crystal & space group & case & theory & remark & formation energy [eV] \\
\hline
Fe-Co-Pt compound Fe9Co2Pt & P4/mmm, tetragonal & neutral Fe vacancy (next to 4 Co and 10 Fe), 24-atom cell, from the pure elements & optB88-vdW & doubtful: it includes the strain energy of another functional's geometry & 2.32 \\
BaPdRhGe2 (barium palladium rhodium germanide) & I-4m2, tetragonal & neutral H interstitial, 25-atom cell, from the pure elements & rev-vdW-DF2 & doubtful: it includes the strain energy of another functional's geometry & 0.45 \\
In5GaTeSe5 & - & neutral Te-on-Se antisite defect (site 2 of 5) in a sheet, 36-atom cell, from the pure elements & PBEsol & - & 0.36 \\
LaSc2BiO6 (lanthanum scandium bismuth oxide) & Pmm2, orthorhombic & neutral F interstitial, 30-atom cell, from the pure elements & HSE06 & - & -1.16 \\
TiBr2I & Ama2 & neutral Ti-on-I antisite, 32-atom cell, from the pure elements & rVV10 & - & 2.91 \\
Y3WO7 (yttrium tungsten oxide) & C2221, orthorhombic & neutral W vacancy, 44-atom cell, from the pure elements & r2SCAN & - & 5.94 \\
Ba3LaFe2O9 (barium lanthanum iron oxide) & P-3m1, trigonal & neutral Fe vacancy, 30-atom cell, from the pure elements & WC & doubtful: it includes the strain energy of another functional's geometry & 7.88 \\
Ag-Sn compound AgSn2 & I4/mmm, tetragonal & neutral Sn-on-Ag antisite defect, 27-atom cell, Ag-rich & PET-OMat-S (machine-learned potential) & - & 0.25 \\
Ba-Ag-Ga compound Ba4Ag3Ga & Pmm2, orthorhombic & neutral Ba vacancy (next to 5 Ag and 2 Ga), 32-atom cell, from the pure elements & r2SCAN & - & 1.81 \\
RbAg3Te2 & P-3m1 & neutral Te vacancy, 36-atom cell, from the pure elements & PBEsol & - & 2.01 \\
Cs3Na3As2 & R-3m & neutral Cs vacancy (13-fold site), 32-atom cell, from the pure elements & r2SCAN & - & 1.47 \\
PdCuSn4 & Fmmm & neutral Pd vacancy, 24-atom cell, from the pure elements & PET-MAD-S 1.6 (machine-learned potential) & - & 1.51 \\
Hf4Zr3N7 (hafnium zirconium nitride) & C2/m, monoclinic & neutral Zr vacancy (site 1 of 2), 42-atom cell, from the pure elements & PBEsol & - & 2.97 \\
Y-Ru-Ga compound Y6RuGa2 & P31m, trigonal & neutral Y vacancy (12-fold site), 27-atom cell, from the pure elements & PBEsol & - & 1.90 \\
UPb2TeO8 & P21/c, monoclinic & neutral Te-on-Pb antisite defect, 24-atom cell, from the pure elements & PBEsol & - & 2.40 \\
Sn3Si5CGe7 & Cm & neutral Si vacancy (site 3 of 5), 48-atom cell, from the pure elements & PET-MAD-S 1.6 (machine-learned potential) & - & 2.95 \\